## BNT (NaBiTi2O6) in R3
HSE03+SOC results
remark: without LO-TO splitting
highest Γ-point phonon frequency: 839 cm^-1

## ILaPt in P-3m1, biaxially strained by +2.25% in the (0001) plane
MACE-MPA-0+D3(BJ) (machine-learned potential) results
strain energy Es: 6.762 meV atom⁻¹
average in-plane normal stress (+ tensile, − compressive): 1.520 GPa

## orthorhombic platinum monosilicide, +3% (100) biaxial strain, out-of-plane dimension fixed
hybrid DFT (HSE06) results
calculated E_gap: 0.0 eV
measured: unstrained PtSi (B31, Pnma): band gap = 0 eV (a metal, no gap)

## AlAsPSb in R3m
r2SCAN+D3(BJ)-ATM results
near-Fermi-level density of states (DOS, window half-width ≈ 0.2 eV): 0.351 states/eV per atom

## Al4Bi3Sb in P-43m
DFT-LDA results
average volume per atom: 30 Å^3/atom

## triiodoborane (BI3) in P63/m, at 4 gigapascals
rVV10 results
remark: without LO-TO splitting
highest Γ-point phonon frequency: 673 cm^-1

## As4BeMgPb2 in I-4
DFT (PBEsol) results
single-crystal elastic constant C44: 30.97 GPa
Poisson's ratio νH in the Hill approximation: 0.308
isotropic aggregate VP: 3.720 km/s
polycrystalline shear wave velocity: 1.958 km/s
Debye characteristic temperature from elastic data: 220.4 K

## GeNbSi3Ti in C2
r2SCAN-L results
calculated E_gap: 0.0 eV

## CdMg2O4Zn in I-4
MGGAC results
orientationally averaged effective hole mass (harmonic average): 1.214 m₀

## AsNTi3 in P63/mmc
PET-OMat-S (machine-learned potential) results
lowest zone-centre optic mode frequency (negative when imaginary): 70.39 cm^-1

## AuIn2Ti in P4/mmm, uniaxial [001] strain of -3.6%, laterally clamped
HSE12s+SOC results
remark: without LO-TO splitting
highest Γ-point phonon frequency: 257 cm^-1

## Sr3PbO4 in Amm2, +3% biaxial strain in the (100) plane
PET-OMat-S (machine-learned potential) results
strain energy Es: 13.08 meV atom⁻¹
average in-plane normal stress (+ tensile, − compressive): 3.586 GPa

## HgMgS2 in Pmmn
DFT (PBEsol) results
lowest zone-centre optic mode frequency (negative when imaginary): 20.65 cm^-1

## N2Sc3 in P-3m1, biaxially strained by +0.5% in the (0001) plane
DFT (PBEsol) results
average volume per atom: 14 Å^3/atom

## YLaIrZn in F-43m
DFT (PBEsol) results
single-crystal elastic constant C44: 25.71 GPa
ħω_p (directional average): 4.668 eV
(ρλ)_avg over directions: 13.34 10⁻¹⁶ Ω m²
Poisson's ratio νH in the Hill approximation: 0.365
isotropic aggregate VP: 3.732 km/s
polycrystalline shear wave velocity: 1.722 km/s

## CoW in Pmma, +1.5% (001) biaxial strain, out-of-plane dimension fixed
PET-MAD-S 1.6 (machine-learned potential) results
remark: without LO-TO splitting
highest Γ-point phonon frequency: 263 cm^-1

## BeHg4S3Te2 in R3m
r2SCAN+rVV10 results
formation enthalpy: -0.2 eV atom⁻¹

## S4SeTeY4 in C2/m
hybrid DFT (HSE06) results
formation enthalpy: -2.2 eV atom⁻¹

## Al2BiSb in P-4m2
DFT (r2SCAN) results
average volume per atom: 31 Å^3/atom

## K2LiNaO4Zn2 in Cm
MACE-MPA-0 (machine-learned potential) results
lowest zone-centre optic mode frequency (negative when imaginary): 71.94 cm^-1

## hexagonal GeSb4Te7 in P-3m1
HISS results
calculated E_gap: 0.6 eV
measured: GeSb4Te7 (amorphous): optical gap = 0.5 eV (film, optical transmission)

## CGaHfSc2 in P4/mmm
hybrid DFT (HSE06) results
formation enthalpy: -0.7 eV atom⁻¹

## SrTiPt2Sn in I-4m2
PET-MAD-S 1.6 (machine-learned potential) results
lowest zone-centre optic mode frequency (negative when imaginary): 81.76 cm^-1

## CuNbNi6 in Cmmm, at 8 gigapascals
BEEF-vdW results
average volume per atom: 11 Å^3/atom